Simulation summary

Q: What does r2SCAN give for L12 Ru₃Nb?
A: The elastic constant (C11) is 404 GPa, the elastic constant (C12) is 230 GPa and the elastic constant (C44) is 180 GPa.

Task: estimate the r2SCAN result for Pd₄Y₃Ge₄ (space group Immm).
Answer: elastic constant (C11) 196 GPa, elastic constant (C12) 87.5 GPa, elastic constant (C13) 76.2 GPa, elastic constant (C22) 214 GPa, elastic constant (C23) 71.3 GPa and elastic constant (C33) 213 GPa

Task: estimate the r2SCAN+rVV10 result for SiTe₃ (space group Pnma) (remark: elastically unstable).
Answer: elastic constant (C11) 37.4 GPa, elastic constant (C12) 7.0 GPa, elastic constant (C13) 4.7 GPa, elastic constant (C22) 76.5 GPa, elastic constant (C23) 3.6 GPa and elastic constant (C33) 24.4 GPa

Q: What does r2SCAN+U give for NiSb3(PO4)6 (space group R3)?
A: The elastic constant (C15) is 1.4 GPa.

Task: estimate the r2SCAN result for Ga₃Ni₂Sr₃ (space group C2/m).
Answer: elastic constant (C11) 70.0 GPa, elastic constant (C12) 41.2 GPa, elastic constant (C13) 13.6 GPa, elastic constant (C22) 82.0 GPa, elastic constant (C23) 22.0 GPa and elastic constant (C33) 75.8 GPa

Task: estimate the r2SCAN+U result for Zr₂Fe₂Ca₃SiO₁₂ (space group I4₁/acd).
Answer: elastic constant (C11) 231 GPa, elastic constant (C12) 69.9 GPa, elastic constant (C13) 78.9 GPa, elastic constant (C33) 232 GPa, elastic constant (C44) 59.6 GPa and elastic constant (C66) 52.6 GPa

Q: What does r2SCAN give for CuGaSiSe4 (space group I-4)?
A: The elastic constant (C11) is 69.4 GPa, the elastic constant (C12) is 23.2 GPa, the elastic constant (C13) is 38.8 GPa, the elastic constant (C33) is 70.5 GPa, the elastic constant (C44) is 40.5 GPa and the elastic constant (C66) is 30.6 GPa.

Task: estimate the r2SCAN result for Cr5Al8 (space group R3m).
Answer: elastic constant (C11) 176 GPa, elastic constant (C12) 44.2 GPa, elastic constant (C13) 53.3 GPa, elastic constant (C33) 174 GPa, elastic constant (C44) 62.4 GPa and elastic constant (C14) 1.7 GPa

Q: What does r2SCAN give for europium-intercalated graphite (EuC₆)?
A: The elastic constant (C11) is 718 GPa, the elastic constant (C12) is 85.9 GPa, the elastic constant (C13) is 36.8 GPa, the elastic constant (C33) is 131 GPa and the elastic constant (C44) is 24.5 GPa.

Q: What does r2SCAN+U give for NiTeO₄ (space group P2₁/c)?
A: The elastic constant (C44) is 140 GPa, the elastic constant (C55) is 104 GPa, the elastic constant (C66) is 129 GPa, the elastic constant (C15) is 34.0 GPa, the elastic constant (C25) is -25.9 GPa and the elastic constant (C35) is 22.5 GPa.

Task: estimate the r2SCAN result for Y6RhP2S3 (space group C2/m).
Answer: elastic constant (C46) -7.7 GPa

Task: estimate the r2SCAN result for Sr₃SF₃ (space group R3̄).
Answer: elastic constant (C11) 87.4 GPa, elastic constant (C12) 32.3 GPa, elastic constant (C13) 33.0 GPa, elastic constant (C33) 94.5 GPa, elastic constant (C44) 33.1 GPa and elastic constant (C14) 0.1 GPa